1. Ag1 Au4(110) surface (space group C2/m), 6.9 Å film: rMS-RPBEl electronic density of states near the Fermi level (within about 0.2 eV) 0.284 states/eV per atom
2. Ge1 In1 La2(010) surface (space group Amm2), 4.6 Å film: DFT (PBEsol) (remark: doubtful) electronic density of states near the Fermi level (within about 0.2 eV) 1.268 states/eV per atom
3. LaYSeS (space group R3m), (11-20) surface, 8.0 Å film: DFT (PBEsol) electronic density of states near the Fermi level (within about 0.2 eV) 0.650 states/eV per atom
4. TiCrAlC (space group P-6m2), (11-20) surface, 7.3 Å film: HSE06 hybrid DFT electronic density of states near the Fermi level (within about 0.2 eV) 0.262 states/eV per atom, spin polarization near EF -31.44 %, maximum spin magnetic moment on a single atom 2.857 Bohr magnetons
5. BaPd2SnSb (space group P4/nmm), (100) surface, 4.7 Å film: DFT (PBEsol) electronic density of states near the Fermi level (within about 0.2 eV) 0.750 states/eV per atom
6. LaTiO3 (space group C2/m): optB86b-vdW electronic density of states near the Fermi level (within about 0.2 eV) 0.273 states/eV per atom
7. BaNiRuGe2 (space group I-4m2), (100) surface, 6.1 Å film: r2SCAN meta-GGA electronic density of states near the Fermi level (within about 0.2 eV) 0.472 states/eV per atom
8. Mg8Ga (space group I4/mmm): SOGGA electronic density of states near the Fermi level (within about 0.2 eV) 0.391 states/eV per atom
9. Ba2PtCuZn6 (space group R-3m), (10-10) surface, 7.6 Å film: HSE06 hybrid DFT electronic density of states near the Fermi level (within about 0.2 eV) 0.437 states/eV per atom
10. Te6 V1 Zr2 (space group C2/m): rVV10 electronic density of states near the Fermi level (within about 0.2 eV) 0.643 states/eV per atom, spin polarization near EF 65.76 %, GH 16.01 GPa, E_Hill 41.19 GPa, maximum spin magnetic moment on a single atom 1.641 Bohr magnetons, Poisson's ratio (Voigt–Reuss–Hill average) 0.286
11. In1 Te4 Y5, thin (001)-oriented layer, about 9 Å thick (on the ordered crystal's own axes), with Ga for the outermost In: r2SCAN meta-GGA electronic density of states near the Fermi level (within about 0.2 eV) 0.359 states/eV per atom
12. Fe1 Ge2 Nb1(100) surface (space group P4/nmm), 7.2 Å film: r2SCAN meta-GGA electronic density of states near the Fermi level (within about 0.2 eV) 0.516 states/eV per atom, spin polarization near EF -7.79 %, maximum spin magnetic moment on a single atom 2.972 Bohr magnetons
13. Ag1 Au6 Ba2 Zn1 (space group C2/m): r2SCAN meta-GGA electronic density of states near the Fermi level (within about 0.2 eV) 0.326 states/eV per atom
14. La1 Nb2 O6 (space group C2/m): DFT (PBEsol) electronic density of states near the Fermi level (within about 0.2 eV) 0.088 states/eV per atom, GH 60.94 GPa, E_Hill 158.7 GPa, Poisson's ratio (Voigt–Reuss–Hill average) 0.302, longitudinal acoustic velocity (polycrystalline average) 6.228 km s⁻¹, vt (polycrystal) 3.317 km s⁻¹
15. Ba1 Cu2 Mg1 (space group P63/mmc): optB88-vdW electronic density of states near the Fermi level (within about 0.2 eV) 0.584 states/eV per atom
16. Bi1 Ni1 O4(110) surface (space group I41md), 9.5 Å film: DFT (PBEsol) electronic density of states near the Fermi level (within about 0.2 eV) 0.270 states/eV per atom, spin polarization near EF -34.41 %, maximum spin magnetic moment on a single atom 0.642 Bohr magnetons
17. Ba2 Ni1 O4(001) surface (space group I4/mmm), 6.4 Å film: HSE06 hybrid DFT (remark: doubtful: the average over energy may be far from the value at the Fermi level itself, and can even change the other way) electronic density of states near the Fermi level (within about 0.2 eV) 0.522 states/eV per atom
18. Nb1 P3 Ta2, thin (10-10)-oriented layer, about 10 Å thick ({11-20} on the underlying hexagonal axes): DFT (PBEsol) electronic density of states near the Fermi level (within about 0.2 eV) 0.494 states/eV per atom
19. Fe2 Mn1(001) surface (space group Fmmm), 17.9 Å film: WC electronic density of states near the Fermi level (within about 0.2 eV) 1.210 states/eV per atom, spin polarization near EF 35.65 %, maximum spin magnetic moment on a single atom 2.172 Bohr magnetons
20. ZrTi5C6 (space group C2/m), (010) surface, 13.9 Å film: HISS electronic density of states near the Fermi level (within about 0.2 eV) 0.188 states/eV per atom
21. C2 Ta1 Zr1(001) surface (space group P4/nmm), 9.1 Å film: HLE17 electronic density of states near the Fermi level (within about 0.2 eV) 0.295 states/eV per atom
22. C4 Mo1 Ti3(100) surface (space group I4/mmm), 4.3 Å film: DFT (PBEsol) electronic density of states near the Fermi level (within about 0.2 eV) 0.416 states/eV per atom
23. Zr2TiRuN4 (space group P21/m), (010) surface, 4.8 Å film: r2SCAN meta-GGA electronic density of states near the Fermi level (within about 0.2 eV) 0.393 states/eV per atom
24. C2 Nb1 Sc1(11-20) surface (space group P63/mmc), 4.8 Å film: BLYP electronic density of states near the Fermi level (within about 0.2 eV) 0.530 states/eV per atom
25. ordered TiIn0.8Al0.2(110) surface (space group P4/mmm), 8.3 Å film: r2SCAN meta-GGA electronic density of states near the Fermi level (within about 0.2 eV) 1.092 states/eV per atom
26. Ti3Ge2 (space group P4/mbm), (100) surface, 10.1 Å film: DFT (PBEsol) electronic density of states near the Fermi level (within about 0.2 eV) 1.150 states/eV per atom
27. ordered Ba0.5Sr0.5Al(100) surface (space group Cmcm), 9.0 Å film: r2SCAN meta-GGA electronic density of states near the Fermi level (within about 0.2 eV) 1.157 states/eV per atom
28. Ag1 In3 Pt2 Y3(10-10) surface (space group P-62m), 6.7 Å film: r2SCAN meta-GGA electronic density of states near the Fermi level (within about 0.2 eV) 0.805 states/eV per atom
29. YRh2PdGa4 (space group R-3m), (11-20) surface, 4.2 Å film: HSE06 hybrid DFT electronic density of states near the Fermi level (within about 0.2 eV) 0.384 states/eV per atom
30. Rh6 Ta7(10-11) surface (space group R-3m), 4.4 Å film: r2SCAN meta-GGA electronic density of states near the Fermi level (within about 0.2 eV) 1.123 states/eV per atom
31. Bi2 Hg1 Sn2 (space group P4/mbm): OFR2 electronic density of states near the Fermi level (within about 0.2 eV) 0.467 states/eV per atom
32. Mo1 Nb5(010) surface (space group Cmmm), 20.5 Å film: SG4 electronic density of states near the Fermi level (within about 0.2 eV) 1.151 states/eV per atom